Computed values

## AsGa, vacancy-silicon pair (V_Ga–Si_As), charge -1, spin 1/2, about Cs symmetry, nucleus: As with 4 Ga at 2.45 to 2.47 Å, 4.0 Å from the atom with the most spin
DD-PBE0 on HSE06 geometries results
remark: this charge is never the stable one; the isotropic part lacks core polarization
isotropic ⁷⁵As hyperfine coupling a: 32.5 MHz
axial ⁷⁵As hyperfine coupling b (A∥ = a + 2b): 15.0 MHz